Q: What does PET-MAD-S 1.6 (machine-learned potential) give for Ga₅AlN₃P₃ (space group #156)?
A: The lowest optical phonon at the zone centre (negative if imaginary) is 56.32 cm⁻¹.

Q: What does SevenNet-0 (machine-learned potential) give for strontium vanadium oxide (SrV₃O₈) (space group #11) (remark: without LO-TO splitting)?
A: The highest zone-center phonon frequency is 936 cm-1.

Q: What does DFT (r2SCAN) give for Ti2VW3 (space group P4/mmm)?
A: The density of states within about 0.2 eV of the Fermi level is 1.339 states/eV per atom.

Q: What does optB88-vdW give for PbGeBr₄ (space group #10) (remark: doubtful: it includes the strain energy of another functional's geometry)?
A: The formation energy is -1.0 eV/atom.